DFT results

glassy Fe–B–C (62 at.% Fe, 31 at.% B and 7 at.% C) was studied in r²SCAN (remark: a learned potential made the glass; this method failed its lab check), where its phonon thermal conductivity at 300 K equals 0.80 W/mK. Within r²SCAN, glassy Co–Zr–Si–B (56 at.% Co, 15 at.% Zr, 16 at.% Si and 13 at.% B) (remark: a learned potential made the glass; this method failed its lab check) is found to have a phonon thermal conductivity at 300 K of 0.71 W/mK. glassy Fe–Co–Nb–P (67 at.% Fe, 18 at.% Co, 8 at.% Nb and 7 at.% P) was studied in r²SCAN (remark: a learned potential made the glass; this method failed its lab check), where its phonon thermal conductivity at 300 K equals 0.87 W/mK. glassy Fe–P (85 at.% Fe and 15 at.% P) was studied in r²SCAN (remark: a learned potential made the glass; this method failed its lab check), where its phonon thermal conductivity at 300 K equals 0.94 W/mK. Within r²SCAN, glassy Co–Fe–Zr–B (70 at.% Co, 10 at.% Fe, 5 at.% Zr and 15 at.% B) (remark: a learned potential made the glass; this method failed its lab check) is found to have a phonon thermal conductivity at 300 K of 0.87 W/mK. Within r²SCAN, amorphous Fe69Cr21Nb10 (remark: a learned potential made the glass; some cells are partly ordered; this method failed its lab check) is found to have a phonon thermal conductivity at 300 K of 0.90 W/mK. glassy Fe–Cr–B (73 at.% Fe, 10 at.% Cr and 17 at.% B) was studied in r²SCAN (remark: a learned potential made the glass; this method failed its lab check), where its phonon thermal conductivity at 300 K equals 0.94 W/mK. amorphous Ni80Al14P6 was studied in r²SCAN (remark: a learned potential made the glass; some cells are partly ordered; this method failed its lab check), where its phonon thermal conductivity at 300 K equals 0.88 W/mK. glassy Fe–P–C (77 at.% Fe, 16 at.% P and 7 at.% C) was studied in r²SCAN (remark: a learned potential made the glass; this method failed its lab check), where its phonon thermal conductivity at 300 K equals 0.86 W/mK. glassy Co–Fe–Zr–B (57 at.% Co, 28 at.% Fe, 7 at.% Zr and 8 at.% B) was studied in r²SCAN (remark: a learned potential made the glass; this method failed its lab check), where its phonon thermal conductivity at 300 K equals 0.89 W/mK. Within r²SCAN, glassy Co–Ta–Fe–B (59 at.% Co, 20 at.% Ta, 15 at.% Fe and 6 at.% B) (remark: a learned potential made the glass; this method failed its lab check) is found to have a phonon thermal conductivity at 300 K of 0.66 W/mK. Within r²SCAN, amorphous Co60P20Zr15B5 (remark: a learned potential made the glass; this method failed its lab check) is found to have a phonon thermal conductivity at 300 K of 0.70 W/mK.